Computed values

Pd2AlSn (P21/c), -2.4% uniaxial strain along [001] | DFT-r2SCAN | d_max from Al to its first coordination shell 3.042 Å | strain averaged over the two transverse directions 0.983 %
TaNi5 (P-62m) | EAM (force field) | mean atomic volume 11.6 Å3/atom
TiMo2Cu (P4mm) | vdW-DF3-opt2 | DOS near EF (about ±0.2 eV) 0.907 states/eV per atom | Fermi velocity averaged over the Fermi surface 2.523 10⁵ m/s
CdGa4Sb4Se (Cm) | SCAN+rVV10 | computed band gap 0.00 eV
Nd2FeNiO6 (P4/mmm) | DFT-PBEsol | volumetric mass density 7.790 g/cm^3 | average nearest-neighbor distance 2.022 Å | length of lattice vector a 3.774 Å | c 7.469 Å | average Ni-site bond length (6 nearest neighbors) 1.881 Å
Ta2Ni3PdAu2 (C222) | DFT-PBEsol | computed band gap 0.00 eV
Tl2CdPbS4 (I-42m) | DFT-PBEsol | orientationally averaged effective hole mass (harmonic average) 0.564 m_e
NiGeO2 (P1) | PET-OMat-S (machine-learned potential) | lowest optical-branch frequency at the BZ center (negative for an imaginary mode) 123.1 cm^-1
La2CoSn (Pnma) | HSE12s | computed band gap 0.00 eV
Ca3SO6 (R-3) | LAK (remark: doubtful) | orientationally averaged effective hole mass (harmonic average) 2.484 m_e
BaSrO4 (C2/m), at 12 GPa | DFT-HSE06 | length of lattice vector a 6.476 Å | cell parameter along the b axis 5.038 Å | c 5.038 Å | volumetric mass density 5.838 g/cm^3 | average nearest-neighbor distance 1.807 Å
HfV2C2 (R-3m), -3% strain applied along the [11-20] axis | MVS | DOS near EF (about ±0.2 eV) 0.334 states/eV per atom
P2-sodium cobalt oxide | PET-OMAD-S+D3(BJ) (machine-learned potential) | mean atomic volume 9.1 Å3/atom
C6Al2Cl10N2Te4 (P-1) | r²SCAN+D3(BJ) | orientationally averaged effective hole mass (harmonic average) 2.128 m_e
silver selenogallate (AgGaSe2) (Ibam) | r²SCANh | computed band gap 2.11 eV [observed: AgGaSe2 (chalcopyrite, I-42d): band gap 1.85 eV]
CdPtSn (F-43m) | rVV10 | lowest optical-branch frequency at the BZ center (negative for an imaginary mode) 121.9 cm^-1
Y2RuZnC (P4/mmm) | DFT-HSE06 | C33 414.0 GPa | C44 51.93 GPa | Hill-averaged Poisson ratio 0.253 | longitudinal wave velocity of the polycrystalline aggregate 5.782 km s⁻¹ | polycrystalline shear wave velocity 3.323 km s⁻¹ | θD from elastic constants 412.7 K
cadmium selenate (CdSeO4) (Pmn21), same cell size and shape as CdSO4 | PBE0@PBE | computed band gap 4.90 eV
ScSb3Se4Te2 (Cm), -2% uniaxial strain along [010] | revPBE0 | computed direct gap Eg,dir 1.906 eV
BaSrHfS4 (Cmmm) | DFT-r2SCAN | mean atomic volume 26.7 Å3/atom
Hf2MoSe3Te3 (P3m1) | DFT (LDA) | mean atomic volume 24.1 Å3/atom
BeCdSnPbP4 (I-4) | DFT-HSE06 | computed band gap 0.75 eV
RuCoAl2 (P4/mmm), same cell size and shape as FeCoAl2 | WC | DOS near EF (about ±0.2 eV) 0.591 states/eV per atom | Fermi velocity averaged over the Fermi surface 4.234 10⁵ m/s | largest local magnetic moment (spin contribution) 0.000 μB
PdNi4 (C2/m) | SevenNet-l3i5 (machine-learned potential) | bulk elastic modulus 190 GPa